DFT results

- dissociation of adsorbed cyclo[CH(SiCl)CHCHCHCH] into adsorbed Cp and SiCl on the Si-terminated (112) surface of tetragonal MoSi₂: harmonic transition-state theory on rev-vdW-DF2 (remark: this method missed its lab check on barriers; the surface itself rearranges; a lower minimum than the products' lies just after the saddle) log10 of the site-normalized backward rate constant in s⁻¹ at unit coverages, 300 °C 9.4
- SiHCH₃(ads) → CH₃(ads) + SiH(ads) on Ru(0001): harmonic transition-state theory on r2SCAN+rVV10//rev-vdW-DF2 (remark: the same calculation in rev-vdW-DF2 missed its lab check on barriers; the barrier may be far too high, as the path may not begin at the reactant's lowest pose) log10 of the site-normalized backward rate constant in s⁻¹ at unit coverages, 300 °C 6.1
- the reaction H2* → 2 H* on Al-terminated θ-CuAl2(001) precovered with 15.7 Al per nm², 1.46 nm² cell: harmonic transition-state theory on RPBE//rev-vdW-DF2 (remark: the surface itself rearranges) log10 of the site-normalized backward rate constant in s⁻¹ at unit coverages, 300 °C 5.0, base-10 logarithm of the reactive sticking coefficient at 300 °C -8.4
- the reaction H2* → 2 H* on Rh(111) precovered with 4.0 Cl per nm², 1.01 nm² cell: harmonic transition-state theory on rev-vdW-DF2 (remark: this method missed its lab check on clean surfaces' barriers) log10 of the site-normalized backward rate constant in s⁻¹ at unit coverages, 300 °C 10.7, log10 of the reactive uptake coefficient at 300 °C, excluding site blocking by the layer 0.0